Calculated properties

crystal, space group, system, method, work function [eV]
Sc2InS, -, "(11-20) slab, approximately 9 Å thick, indexed in the ordered unit cell, with Te on the outermost S sites", MS-PBEl, 3.2
TaPd2Zn, P4/mmm, "(110) surface, 6.0 Å film", r2SCAN+SOC, 4.4
MgHfNi2Bi2, I-42d, "(110) face, thickness t = 8.7 Å", optB88-vdW, 3.8
PdZn5, Amm2, "(110) surface, 7.0 Å film", TASK, 4.3
OsRuP4, P2/m, "(110) face, thickness t = 10.1 Å", vdW-DF-cx, 5.0
Sc5GeS5, -, "(100) film, about 11 Å thick (on the ordered crystal's own axes), with Y for the outermost Sc", DFT-LDA, 3.6
CaLaSi2, Cmcm, "(001) face, thickness t = 13.1 Å", GGA-PBEsol, 3.8
CaMgAgGa, F-43m, "(110) face, thickness t = 12.2 Å", vdW-DF3-opt2, 3.6
HgTl, -, "(110) slab, ~11 Å thick, outermost Hg replaced by Li", GGA-PBEsol, 3.5
Ti4GaC2As, P-6m2, "(11-20) face, thickness t = 6.2 Å", HSE, 3.5
InAuZrTe3, Cmcm, "(010) surface, 22.4 Å film", GGA-PBEsol, 4.1
L21 ZrPd2In, -, "(110) face, thickness t = 4.6 Å", GGA-PBEsol, 4.2